Computed values

HSE06 hybrid DFT predicts that the (010) facet of Sr2Sc2O5 (C2/m, No. 12) (8.2 Å thick) has a mean nearest-neighbour distance of 2.075 Å, a film thickness measured between the outermost atomic centers of 6.181 Å and a minimum nearest-neighbour distance of 1.900 Å.

MACE-MPA-0 (machine-learned potential) predicts that V5Mo4 (I4/mmm) has a bulk modulus K of 246 GPa.

DFT (PBEsol) gives a Ta_{Mo} center (8-fold site) in Nb4Mo3Ru7 (P2/m, No. 10) (1/6 substitution) a ΔE_sub of -1.11 eV.

DFT (PBEsol) gives a Hf_{Zr} center in Zr2GaN (P63/mmc, No. 194) (1/16 substitution) a DOS within ~0.4 eV of EF of 0.351 states/eV per atom.

HSE06 hybrid DFT predicts that the (010) facet of WPt2 (Immm, No. 71) (3.9 Å thick) has a work function φ of 5.38 eV.

DFT (PBEsol) gives the (11-20) surface of Hf2ZrC2N (P3m1) (6.5 Å film) a DOS within ~0.2 eV of EF of 0.493 states/eV per atom.

MS1 predicts that Co substituting for Pt (6-fold site) in RbPt2S3 (R-3m) (1 in 8) (remark: doubtful: it includes the strain energy of another functional's geometry) has a ΔE_sub of 0.47 eV.

r²SCAN+rVV10 gives the (010) surface of Sc7Co2S2 (Imm2) (13.5 Å film) a surface energy per unit area of 2.15 J/m^2.

r2SCAN meta-GGA gives an In_{Ge} center in Ti4Co7Ge6 (Im-3m, No. 229) (1/12 substitution) a lattice parameter along the a axis of 7.629 Å, an average distance from the dopant site to its 5 nearest neighbors of 2.541 Å and a volumetric strain based on volume per atom of 1.520 %.

HSE06 hybrid DFT predicts that a neutral Pt_{Al} center in MgPt2Al (P4/mmm, No. 123) (32-atom supercell, referenced to the pure elements) (remark: doubtful: it includes the strain energy of another functional's geometry) has a defect formation energy of 1.98 eV.

HSE06 hybrid DFT gives a neutral V_{Sn} center (site 1 of 2) in Sn2F3Cl (P213, No. 198) (supercell size: 24 atoms) a calculated largest spacing between adjacent energy levels near the Fermi level of 4.006 eV and a calculated electronic gap between occupied and empty levels of 4.006 eV.

HSE06 hybrid DFT gives CsCl-type ScIr a calculated electronic gap between occupied and empty levels of 0.000 eV.